crystal & case & functional & remark & result \\
\hline
amorphous SiO2 with 4.1 OH per nm² & reaction O-H* + Si2Cl6 → O-SiCl3* + SiHCl3 (first ligand exchange; SiCl3 = trichlorosilyl), 1.45 nm² cell & transition-state theory on RPBE//r2SCAN+rVV10 & r2SCAN+rVV10 missed its lab check on barriers; a lower path may exist; one patch of a glass that a learned potential made & log10 of the rate of crossing the barrier in s⁻¹ (from the gas at 1 Torr, per free site, 100 °C) -28.1; log10 of the rate of crossing the barrier in s⁻¹ (from the gas at 1 Torr, per free site, 200 °C) -22.3; log10 of the rate of crossing the barrier in s⁻¹ (from the gas at 1 Torr, per free site, 300 °C) -18.4; log10 of the rate of crossing the barrier in s⁻¹ (from the gas at 1 Torr, per free site, 400 °C) -15.7 \\
Ge(110), with one H on each top Ge atom & etch step (*Ge)(*GeH)2Ge(CH3) + HCl(g) → (*Ge)(*GeH)GeCl(CH3) + *GeH2 (HCl breaking the Ge-Ge chain bond), 1.36 nm² cell & transition-state theory on r2SCAN+rVV10 & this method missed its lab check on barriers; a lower path may exist & log10 of the rate of crossing the barrier in s⁻¹ (from the gas at 1 Torr, per free site, 25 °C) -24.1; log10 of the rate of crossing the barrier in s⁻¹ (from the gas at 1 Torr, per free site, 250 °C) -12.2; log10 of the rate of crossing the barrier in s⁻¹ (from the gas at 1 Torr, per free site, 600 °C) -5.7; log10 of the rate constant of crossing the barrier in s⁻¹ (from the adsorbed state, 25 °C) -17.4; log10 of the rate constant of crossing the barrier in s⁻¹ (from the adsorbed state, 250 °C) -4.7 \\
F-terminated Si(110) with one F per top-layer Si atom & etch step (*Si)SiF3 + Cl(g) → *Si• + SiClF3(g) (Cl• breaking the last Si-Si back bond; once the site has reacted with 2 F2), cell area 1.25 nm² & transition-state theory on RPBE//r2SCAN+rVV10 & r2SCAN+rVV10 missed its lab check on barriers; a barrierless path may exist; semilocal DFT tends to lower or remove radicals' barriers; without the halogen atom's spin-orbit coupling & log10 of the rate of crossing the barrier in s⁻¹ (from the gas at 1 Torr, per free site, 25 °C) -0.9; log10 of the rate of crossing the barrier in s⁻¹ (from the gas at 1 Torr, per free site, 250 °C) 1.4; log10 of the rate of crossing the barrier in s⁻¹ (from the gas at 1 Torr, per free site, 600 °C) 2.7 \\